First-principles data

1. AlNi [Pm3̄m, #221], Zn diffusion by exchange with a vacancy, Ni-site substitutional–vacancy pair, vacancy also on the Ni site: optB86b-vdW on r2SCAN geometries (remark: not checked against measurements; an upper bound; activation energies built on it missed their lab check) migration energy for three-dimensional diffusion 2.56 eV, highest transition-state energy among the impurity hops, referenced to the ground-state impurity–vacancy complex 1.28 eV
2. the gas-phase dissociative ionization e⁻ + In(CH2Ph)Cl2 → InCl2⁺ + CH2Ph + 2 e⁻: r2SCAN-D4//ωB97X-D3(BJ) (remark: not checked against measurements) thermodynamic energy threshold E_thr at 0 K 10.11 eV
3. am-SiO₂ with a surface OH concentration of 4.1 per nm², C atom (in CH3In; bonded to 3 H and In) of the adsorbed product of the step O-H* + O-InMe2* → (O)2InMe* + CH4 (earlier: InMe3 binds at O-H and loses Me as CH4), areal coverage of 0.69 per square nanometer: PBEsol ΔSCF on r2SCAN+rVV10 geometries (remark: not checked against measurements; one small patch, and a learned potential made the glass; the surface is metastable, as it has a lower form; the product may have lower forms) chemical shift ΔEb of the C 1s core level relative to C with 3 H and one In as bonded neighbours in an isolated In(CH3)3 molecule 1.11 eV
4. ZnGaInO₄ [P2/m, #10], (F_O–Li_Zn) defect complex, Ga and Zn ordered in rows, charge +1, spin 1/2, on the O site with 3 In and 1 Zn at a mean 2.12 Å, about Cs symmetry, nucleus: O with 1 Ga at 1.93 Å and 3 In at 2.20 to 2.29 Å, 2.73 Å from the atom with the most spin, mean of 2 alike: HSE06 ¹⁷O Fermi contact term -2.34 MHz, ¹⁷O dipolar hyperfine coupling T (A∥ = a_iso + 2T) -7.26 MHz, nuclear quadrupole coupling constant of ¹⁷O -2.04 MHz, asymmetry parameter η 0.60, atomic spin population (Voronoi partitioning) 0.038 electrons, s-projected spin magnetization within the atom's PAW sphere 0.001 electrons
5. CuI(110), reaction Cu* + pyridine(g) → Cu(py)* (py = pyridine) at a top Cu atom (originally bonded to 3 I), simulation cell with a 1.52 nm² cross-section parallel to the surface: rev-vdW-DF2//r2SCAN+rVV10 (remark: not checked against measurements; includes a rearrangement of the surface) reaction energy of the ligand uptake step -0.94 eV
6. AlMe3 adsorbed on GaAs(100)-(2×2), ending in As-S pairs, coverage 0.78 × 10¹⁴ cm⁻², molecular state: r2SCAN+rVV10 (remark: not checked against measurements; at best metastable, as a reacted form is lower in r2SCAN+rVV10) E(adsorbate/surface) − E(surface) − ½E(Al2Me6) -0.40 eV
7. gas-phase reaction MoCpMe(CO)3 + SiH4 → MoCpH(CO)3 + SiH3Me: transition-state theory on PBE0-D3(BJ) (remark: not checked against measurements; oxidative addition wasn't searched) lg(k′/s⁻¹) at 200 °C and 100 Pa coreactant partial pressure, pseudo-first-order -17.7, lg(k′/s⁻¹) at 300 °C and 100 Pa coreactant partial pressure, pseudo-first-order -14.2, lg(k′/s⁻¹) at 400 °C and 100 Pa coreactant partial pressure, pseudo-first-order -11.7
8. Hf(NMe2)4 adsorbed on θ-TaN(0001), with a full layer of NH in the places of the next N, coverage 1.12 per nm², intact: r2SCAN+rVV10 (remark: an idealized termination) deformation energy of the surface 0.02 eV, adsorbate deformation energy 0.13 eV, interaction energy between the deformed adsorbate and the deformed surface -1.03 eV, nonlocal correlation contribution to the adsorption energy (dispersion) -0.84 eV
9. neutral Zn atom interacting with a neutral Tl atom in vacuum, putative electronic ground state: scalar-relativistic r2SCAN HOMO level at 1.4 Å separation -4.88 eV, HOMO level at 1.5 Å separation -4.58 eV, HOMO level at 1.6 Å separation -4.39 eV, HOMO level at 1.8 Å separation -4.10 eV, HOMO level at 2 Å separation -3.87 eV, HOMO level at 2.2 Å separation -3.67 eV
10. hydroxylated m-ZrO₂(1̄11) with 4.5 × 10¹⁴ bridging OH/cm², reaction O-H* + Ru(PhEt)(Et-chd) → O-Ru(PhEt)(Et-chd·H)* (Ru(PhEt)(Et-chd) = (1-ethyl-1,4-cyclohexadiene)(ethylbenzene)ruthenium), 1.33 nm² surface unit cell, gas-phase pressure of 10 Pa: transition-state theory on rev-vdW-DF2//r2SCAN+rVV10 (remark: this method missed its lab check on sticking probabilities; a lower path may exist; the product can fall back, so it assumes a further step that takes 1 s; with estimated vibrations) lg(r_net / s⁻¹) per site, competing pathways excluded, T = 150 °C -16.1, lg(r_net / s⁻¹) per site, competing pathways excluded, T = 250 °C -16.0, lg(r_net / s⁻¹) per site, competing pathways excluded, T = 350 °C -15.9, lg(r_net / s⁻¹) per site, competing pathways excluded, T = 450 °C -15.8
11. single Sr atom on free-standing graphene with a four-atom hole made by removing one C and the three atoms bonded to it, whose 6 rim atoms each carry one H: RPBE on r2SCAN+rVV10 geometries (remark: the same calculation in r2SCAN+rVV10 missed its lab check) Eb at the lowest-energy site, relative to the free atom (positive = bound) 1.65 eV, ΔETS for atom permeation, referenced to the gas-phase atom -0.67 eV, energy of the most strongly bound site measured from the adatom state on the pristine sheet -1.29 eV, energy at the top of the pass-through path measured from the adatom state on the pristine monolayer -0.31 eV
12. amorphous Al₂O₃ film surface with an areal OH density of 7.2/nm², 2,2,6,6-tetramethyl-3,5-heptanedione (enol) adsorbed, cell footprint 2.22 nm²: transition-state theory on rev-vdW-DF2//r2SCAN+rVV10 (remark: not checked against measurements; one patch of a glass that a learned potential made; the slab has a lower form) Arrhenius activation energy for molecular desorption (250 °C) 1.14 eV, log10 of the rate constant for non-dissociative desorption in s⁻¹ at 150 °C 5.2, log10 of the rate constant for non-dissociative desorption in s⁻¹ at 250 °C 7.8, log10 of the rate constant for non-dissociative desorption in s⁻¹ at 350 °C 9.6, log10 of the rate constant for non-dissociative desorption in s⁻¹ at 450 °C 10.8
13. amorphous mixed oxide of indium, gallium and zinc in the atomic proportions 1:3:6, O atom (bonded to 1 Ga and 2 Zn at 1.83 to 1.97 Å), sample 1, generated by quenching, no defect introduced: r2SCAN (remark: such values missed their lab check; a learned potential made the glass) C_Q (e²qQ/h) of ¹⁷O 5.13 MHz, electric field gradient asymmetry parameter 0.53
14. gas-phase reaction Mo(CO)5 + C6H5OH → MoH(OC6H5)(CO)5, second reactant: a molecular model of a phenolic hydroxyl; surface modeled: an oxidised carbon mask, or a resist: r2SCAN-D4//ωB97X-D3(BJ) (remark: not checked against measurements; the product's new H bridges the metal and a ligand's carbon) ΔHr(T = 298 K) 24.8 kJ mol⁻¹
15. gas-phase reaction MoOBr4 → MoBr4 + O: a collision-limit estimate on PBE0-D3(BJ) with Lindemann falloff (remark: not checked against measurements) log10 of an upper bound on the rate constant in s⁻¹ at 300 °C, in 100 Pa of N₂ -21.7
16. clean (110)-oriented RuAl surface, Br atom (bonded to 2 Ru of the surface) of adsorbed atomic Br, areal coverage of 1.00 per square nanometer: r2SCAN on r2SCAN+rVV10 geometries Bader charge on Br in the ground state -0.42 e, Bader charge of Br with the core hole (hole charge included) 0.00 e, Bader electrons gained by the adsorbate upon core-hole creation (overestimates the charge transfer) 0.58
17. the reaction Mo((CH3)3CN)2* → Mo(CH3C(CH2)(CH3)N)((CH3)3CN)* + H* on Si-terminated tetragonal MoSi2(112): r2SCAN+rVV10//rev-vdW-DF2 (remark: the same calculation in rev-vdW-DF2 missed its lab check) barrier height from the adsorbed reactant to the transition state 1.89 eV
18. 180° ferroelectric domain wall lying in the (213̄0) plane of wurtzite AlN, IDB* with kinks 2.5 u.c. apart, migration step = shift of the existing kinks, +5% biaxial strain ⊥ c: PBEsol (remark: not checked against measurements) domain wall energy 212.7 mJ/m², activation energy per unit area for moving the entire domain wall one step 95.7 mJ/m², ΔP between the adjacent domains 216.4 μC/cm2
19. PdMg₂Sr [Cmcm, #63], r2SCAN-relaxed structure, a < c < b: r2SCAN + Boltzmann transport with a constant mean free path (remark: not checked against measurements) orbital contribution to the transverse MR ratio (3-axis avg., B·λ = 100 T·nm) 3.4 %, orbital contribution to the transverse MR ratio (3-axis avg., B·λ = 1000 T·nm) 68 %, orbital Δρ/ρ (B ∥ I, three-axis average, Bℓ = 100 T nm) 1.3 %, orbital Δρ/ρ (B ∥ I, three-axis average, Bℓ = 1000 T nm) 19 %
20. the reaction Ru(EtCp)(dmpd)* + O* → Ru(cyclo[C(CHCH3)CHCHCHCH])(dmpd)* + OH* on Ru(10-11), dmpd: 2,4-dimethylpentadienyl: rev-vdW-DF2 (remark: this method missed its lab check) ΔE‡ from the separately adsorbed reactants 1.54 eV
21. Pt [Fm3̄m, #225], sheared along [112̄] on (111), cell otherwise free to relax: r2SCAN (remark: not checked against measurements; a lower, probably false magnetic state was set aside; so low a stress is rough, and there may be a later peak; run without spin, though a magnetic state lies lower at the highest stress; sensitive to the electronic smearing) engineering shear strain at peak shear stress 4.4 %
22. 180° ferroelectric domain wall lying in the (112̄0) plane of wurtzite Al₀.₉₁₇Lu₀.₀₈₃N, armchair domain wall, single random-alloy snapshot (240 sites): r2SCAN+rVV10 (remark: not checked against measurements) domain wall energy 260 mJ/m², average Peierls-type barrier for one-step motion of a flat domain wall 279 mJ/m²
23. amorphous SiOₓ with x = 1.75 (modelled as Si40O70), reaction Si-O + NH3 → Si-NH2 + H-O of one molecule with one Si-O bond, at one 1.63 Å bond picked for a low product, with the attacked Si bonded to 4 O, and the leaving O to 2 Si at an angle of 139° to the bond: r2SCAN+rVV10 (remark: this method missed its lab check on reaction energies; the glass is a bond-switching model) ΔG_rxn (25 °C, each gas at 1 bar) 0.29 eV, ΔG_rxn (400 °C, each gas at 1 bar) 0.89 eV, ΔG_rxn (900 °C, each gas at 1 bar) 1.64 eV
24. amorphous mixed oxide of indium, gallium and zinc in the atomic proportions 4:1:1, O atom (of a hydroxyl; neighbours In at 2.12 Å (which has 6 O), In at 2.20 Å (6 O), In at 2.38 Å (6 O); H at 0.984 Å; 0.98 Å from the defect) at interstitial H (charge +1; as a hydroxyl; nearest metals In at 2.7 Å, In at 2.7 Å, In at 2.8 Å, In at 3.0 Å and In at 3.1 Å): r2SCAN ΔSCF (remark: a learned potential made the glass; the structure isn't a minimum in HSE06; includes a lasting rearrangement of the glass; without the cell's charged background, about 0.2 eV higher per unit of positive charge) O 1s XPS binding energy shift vs. the mean over O atoms in the defect-free film 1.44 eV